DFT results

HSE06 predicts that WBrCl3 (P-1) has a computed min. direct gap of 1.18 eV.